Computed values

Compound  Symmetry  System  Theory  Remark  Surface energy [J/m²]
B2 CoTi  -  (110) surface plane, 12.7 Å film  r2SCAN  doubtful: it includes the strain energy of another functional's geometry  2.28
Co3Cu  Pm-3m  (111) surface, 8.2 Å film  EAM (force field)  -  1.84
Pd$_{3}$B  Pnma  (001) surface plane, 7.2 Å film  r2SCAN+rVV10  doubtful: it includes the strain energy of another functional's geometry  1.81
Ag2Cu3Al5  C2/m  (010) surface, 6.2 Å film  revPBE+D3(BJ)  doubtful: it includes the strain energy of another functional's geometry  1.89